{"compound": "CoVNb", "space_group": "Imma, orthorhombic", "method": "r²SCAN", "bulk elastic modulus [GPa]": 203}
{"compound": "Ta7W", "space_group": "R-3m", "method": "r²SCAN", "bulk elastic modulus [GPa]": 213}
{"compound": "In2Au2Y", "space_group": "Pmmn, orthorhombic", "method": "r²SCAN", "bulk elastic modulus [GPa]": 81}
{"compound": "Cu2Pd4Mg2B", "space_group": "I4/mmm, tetragonal", "method": "r²SCAN", "bulk elastic modulus [GPa]": 143}